DFT results

Compound	Space group	Theory	Plasma frequency [eV]	Square root of the mean-square Fermi velocity [×10⁵ m/s]	Product of resistivity and mean free path [×10⁻¹⁶ Ω m²]	Lowest free-carrier plasma energy [eV]	Largest principal plasma frequency [eV]	ρ × λ (best axis) [×10⁻¹⁶ Ω m²]
monoclinic Ta₁₁Ga₄	P2/m, monoclinic	DFT (r2SCAN)	1.83	1.94	30.9	1.65	1.93	27.9